We ran HSE06 on an O-vacancy defect with NH added, near the a-SiO2/a-InGaZnO4 heterointerface (depth in a-InGaZnO4 = 1.3 Å, relative to interface 1) (remark: one site in one model; the passivant doesn't stay bonded at the defect; the defect moves or rebonds away from this site; this method missed its lab check) and found that its isotropic N-14 hyperfine coupling of the atom with the most spin (charge state +5) is 18.2 MHz.

We ran r2SCAN on a free-standing 0.84 nm thick (100) film of ScAl [Pm-3m, no. 221] (5 atomic layers, Al-terminated on both sides, T = 300 K, transport along [010]) (remark: not checked against measurements) and found that its ballistic conductance per width (Fermi level shifted by -0.2 eV) is 5.26 G₀/nm, its ballistic conductance per width (Fermi level shifted by -0.1 eV) is 5.11 G₀/nm, its ballistic conductance per width (Fermi level shifted by +0.1 eV) is 4.26 G₀/nm and its ballistic conductance per width (Fermi level shifted by +0.2 eV) is 3.65 G₀/nm.

We ran PBEsol on r2SCAN+rVV10 geometries on a shorted metal-ferroelectric-metal structure of Pca2_1 Hf0.5Zr0.5O2(001) with Ta-terminated TaN(111) as top and bottom electrodes (8 cation planes thick, ordered alloy, rock-salt TaN strained to fit the film, abrupt single-domain model, polarization counted from cubic fluorite, with 1/2 O removed and 1/2 F added for each outermost cation at its top interface, polarized toward the top interface) (remark: not checked against measurements; an electrode reconstructed) and found that its out-of-plane electric field in the film (negative if it opposes the polarization) is 3.6 MV/cm.

We ran r2SCAN on an In atom (bonded to 5 O; 3.84 Å from the defect) at an O vacancy with one H 2.1 Å away (charge -1; as H on metal; the missing O was bonded to 2 In and 2 Zn; the metals nearest to the vacant site are Zn at 1.7 Å, In at 2.0 Å, Zn at 2.3 Å, In at 2.6 Å and Zn at 2.6 Å) in non-crystalline In-Zn oxide of metal composition In:Zn = 1:3 (remark: not checked against measurements; a learned potential made the glass; it may ionize in a larger cell; metals trap two of the electrons, and in HSE06 such forms are almost never as stable as charge +1; without the cell's charged background, about 0.2 eV higher per unit of positive charge; with the core hole its sign may differ) and found that its initial-state In 1s binding-energy shift (relative to its element's mean in the defect-free film) is 0.43 eV and its initial-state In 1s binding-energy shift (relative to the same atom without the defect) is -0.01 eV.

When fluorine at an interstitial site adjacent to an yttrium dopant on a zirconium site in monoclinic zirconium oxide [P21/c, no. 14] (net charge -2 e) is calculated with r2SCAN, the Bader charge of O (mean over 2 atoms 2.0 Å from the defect's centre) is -1.29 e, the Bader charge of O (one atom 2.5 Å from the defect's centre) is -1.38 e, the Bader charge of O (one atom 2.7 Å from the defect's centre) is -1.31 e, the Bader charge of Zr (one atom 2.8 Å from the defect's centre) is 2.65 e, the Bader charge of O (one atom 3.0 Å from the defect's centre, the lower in value of 2 sorts there) is -1.37 e and the Bader charge of O (mean over 2 atoms 3.0 Å from the defect's centre, the higher in value of 2 sorts there) is -1.30 e.

We ran r2SCAN ΔSCF on r2SCAN+rVV10 geometries on a Si atom (in C3H9Si; bonded to 3 C, and to O of the surface) of reacted SiMe3Cl (split into C3H9Si (on O) and Cl (on Al)) on pristine (1-102) facet of α-phase Al2O3 (adsorbed at a surface density of 0.82 × 10¹⁴ per cm²) (remark: its lab check passed, but had no case like this; other products may be lower) and found that its core-level Si 2p3/2 binding energy (from the vacuum level of the adsorbate-free surface, calibrated to one measured line) is 106.45 eV.

When P_1 on Al(100) is calculated with PBEsol (remark: the same calculation in r2SCAN+rVV10 missed its lab check on barriers), the hopping diffusion barrier in the easiest direction is 0.922 eV.

We ran r2SCAN on an In atom (neighbours O at 2.04, 2.05, 2.14 and 2.31 Å; nearest metal Ga at 3.09 Å; 2.71 Å from the defect) at an O vacancy (charge +2; the missing O was bonded to 2 In and 1 Ga; nearest metals Ga at 2.1 Å, In at 2.5 Å, In at 2.7 Å, In at 3.1 Å and In at 3.2 Å) in non-crystalline In-Ga oxide of metal composition In:Ga = 3:1 (remark: not checked against measurements; a learned potential made the glass; without the cell's charged background, about 0.2 eV higher per unit of positive charge; with the core hole its sign may differ) and found that its initial-state In 1s binding-energy shift (relative to its element's mean in the defect-free film) is 0.87 eV and its initial-state In 1s binding-energy shift (relative to the same atom without the defect) is 0.69 eV.